DFT results

1. YNiRu2B (space group P4/mmm): r2SCAN meta-GGA Bader volume averaged over Y sites 13.2 Å^3, Bader volume averaged over Ni sites 13.2 Å^3, Bader volume averaged over Ru sites 17.8 Å^3, Bader volume averaged over B sites 7.5 Å^3
2. N2H7I (space group Pbcn): r2SCAN+rVV10 Bader volume averaged over N sites 18.3 Å^3, Bader volume averaged over H sites 3.7 Å^3, Bader volume averaged over I sites 57.9 Å^3
3. MgZr5Sn3 (space group P63/mcm): r2SCAN meta-GGA Bader volume averaged over Mg sites 9.4 Å^3, Bader volume averaged over Zr sites 18.7 Å^3, Bader volume averaged over Sn sites 30.4 Å^3
4. TaMn4Ru (space group F-43m): r2SCAN meta-GGA Bader volume averaged over Ta sites 14.7 Å^3, Bader volume averaged over Mn sites 11.8 Å^3, Bader volume averaged over Ru sites 18.2 Å^3
5. Ti3VSb2(PO4)6 (space group R3): r2SCAN+U Bader volume averaged over Ti sites 7.8 Å^3, Bader volume averaged over V sites 10.4 Å^3, Bader volume averaged over Sb sites 20.2 Å^3, Bader volume averaged over P sites 2.9 Å^3, Bader volume averaged over O sites 15.9 Å^3
6. Ca4InGe4 (space group C2/c): r2SCAN meta-GGA Bader volume averaged over Ca sites 15.1 Å^3, Bader volume averaged over In sites 30.3 Å^3, Bader volume averaged over Ge sites 32.4 Å^3
7. GaTaO4 (gallium tantalate) (space group Pna21): r2SCAN meta-GGA Bader volume averaged over Ga sites 7.1 Å^3, Bader volume averaged over Ta sites 9.0 Å^3, Bader volume averaged over O sites 12.0 Å^3
8. NaLi3Si6 (space group Pnma): r2SCAN meta-GGA Bader volume averaged over Na sites 9.8 Å^3, Bader volume averaged over Li sites 3.8 Å^3, Bader volume averaged over Si sites 25.6 Å^3
9. LaY5In3 (space group P63/mcm): r2SCAN meta-GGA Bader volume averaged over La sites 28.5 Å^3, Bader volume averaged over Y sites 20.5 Å^3, Bader volume averaged over In sites 43.4 Å^3
10. Sc5PTe5 (space group C2/m): r2SCAN+rVV10 Bader volume averaged over Sc sites 11.8 Å^3, Bader volume averaged over P sites 30.7 Å^3, Bader volume averaged over Te sites 38.5 Å^3
11. Ti2P (space group P-62m): r2SCAN meta-GGA Bader volume averaged over Ti sites 11.3 Å^3, Bader volume averaged over P sites 21.5 Å^3
12. LaBiS3 (space group P21/m): r2SCAN+rVV10 Bader volume averaged over La sites 20.9 Å^3, Bader volume averaged over Bi sites 22.4 Å^3, Bader volume averaged over S sites 28.5 Å^3
13. C5H5CdIN6O (space group P21/c): r2SCAN+rVV10 Bader volume averaged over Cd sites 16.3 Å^3, Bader volume averaged over C sites 9.1 Å^3, Bader volume averaged over O sites 18.8 Å^3, Bader volume averaged over N sites 13.5 Å^3, Bader volume averaged over H sites 4.3 Å^3, Bader volume averaged over I sites 54.3 Å^3
14. C17H18N2O3 (space group P-1): r2SCAN+rVV10 Bader volume averaged over C sites 9.6 Å^3, Bader volume averaged over H sites 6.1 Å^3, Bader volume averaged over O sites 17.4 Å^3, Bader volume averaged over N sites 10.0 Å^3
15. Y2Pt4InAl3 (space group P-4m2): r2SCAN meta-GGA Bader volume averaged over Y sites 15.6 Å^3, Bader volume averaged over Pt sites 29.3 Å^3, Bader volume averaged over In sites 18.6 Å^3, Bader volume averaged over Al sites 7.4 Å^3
16. Fe4Au (space group I4/m): r2SCAN meta-GGA Bader volume averaged over Fe sites 11.6 Å^3, Bader volume averaged over Au sites 19.0 Å^3
17. CsZn4(BO3)(PO4)2 (space group P21/m): r2SCAN meta-GGA Bader volume averaged over Cs sites 38.2 Å^3, Bader volume averaged over Zn sites 11.0 Å^3, Bader volume averaged over B sites 1.8 Å^3, Bader volume averaged over P sites 2.8 Å^3, Bader volume averaged over O sites 17.0 Å^3
18. Sn3PSe2 (space group I4/mmm): r2SCAN+rVV10 Bader volume averaged over Sn sites 22.2 Å^3, Bader volume averaged over P sites 25.6 Å^3, Bader volume averaged over Se sites 28.5 Å^3
19. Ni2RuZnN (space group P4/mmm): r2SCAN meta-GGA Bader volume averaged over Ni sites 10.7 Å^3, Bader volume averaged over Ru sites 14.8 Å^3, Bader volume averaged over Zn sites 12.0 Å^3, Bader volume averaged over N sites 7.4 Å^3
20. TiIn (space group P4/mmm): r2SCAN meta-GGA Bader volume averaged over Ti sites 14.1 Å^3, Bader volume averaged over In sites 24.6 Å^3
21. Ir2TiSi (space group Cmcm): r2SCAN meta-GGA Bader volume averaged over Ir sites 19.1 Å^3, Bader volume averaged over Ti sites 8.9 Å^3, Bader volume averaged over Si sites 9.6 Å^3
22. Ba2(NO3)(OH)3 (space group P-62m): r2SCAN meta-GGA Bader volume averaged over Ba sites 23.4 Å^3, Bader volume averaged over N sites 6.2 Å^3, Bader volume averaged over H sites 3.2 Å^3, Bader volume averaged over O sites 16.0 Å^3
23. CsNdTe2 (space group R-3m): r2SCAN+rVV10 Bader volume averaged over Cs sites 40.5 Å^3, Bader volume averaged over Nd sites 21.8 Å^3, Bader volume averaged over Te sites 51.0 Å^3
24. Co2GeF8 (space group P-1): r2SCAN+U Bader volume averaged over Co sites 9.5 Å^3, Bader volume averaged over Ge sites 5.4 Å^3, Bader volume averaged over F sites 12.8 Å^3